DFT results

| Crystal | System | Theory | Remark | Result |
|---|---|---|---|---|
| (001)-oriented monoclinic ZrO2 after surface hydroxylation (7.5 × 10¹⁴ OH/cm² in bridging sites) | O atom (in C2H3O2; bonded to C; accepting 2 H bonds from O) of reacted acetic acid (split into C2H3O2 (on Zr) and H (on O)), at a coverage of 0.93/nm² | HSE06 ΔSCF on r2SCAN+rVV10 geometries | its lab check passed, but had no case like this; other products may be lower | BE(O 1s) relative to E_vac of the surface prior to adsorption (single-line experimental calibration) 536.54 eV; XPS chemical shift of O 1s from the substrate component 1.49 eV |
| amorphous Ta2O5 surface with OH at an areal density of 4.7 nm⁻² | O atom (bonded to Mo) of intact adsorbed MoO2Cl2, at a coverage of 0.79/nm² | HSE06 ΔSCF on r2SCAN+rVV10 geometries | its lab check passed, but had no case like this; one small patch, and a learned potential made the glass; the surface is metastable, as it has a lower form | BE(O 1s) relative to E_vac of the surface prior to adsorption (single-line experimental calibration) 536.30 eV; XPS chemical shift of O 1s from the substrate component 0.99 eV |
| p(2×2)-O/Ir(111) (0.25 ML, fcc hollow) | O atom (in C4CrO4; bonded to C, and to Ir of the surface) of reacted Cr(CO)6 (split into C4CrO4 (on Ir), CO2 (with O from the slab, with no bond to the surface) and CO (on Ir)), at a coverage of 0.98/nm² | PBEsol ΔSCF on r2SCAN+rVV10 geometries | its lab check passed, but had no case like this; other products may be lower | E_B(O 1s) (E_F = 0, calibrated to one experimental line) 531.52 eV |
| clean β-Ga2O3(010) surface | surface O atom (bonded to 4 Ga; 1.6 Å below the adsorbate-free surface's top heavy atom) beside reacted H2S (split into SH (on Ga) and H (on O)), at a coverage of 0.73/nm² | HSE06 ΔSCF on r2SCAN+rVV10 geometries | its lab check passed, but had no case like this; the surface is metastable, as it has a lower form; other products may be lower | BE(O 1s) relative to E_vac of the surface prior to adsorption (single-line experimental calibration) 536.79 eV; XPS chemical shift of O 1s from the substrate component 0.50 eV |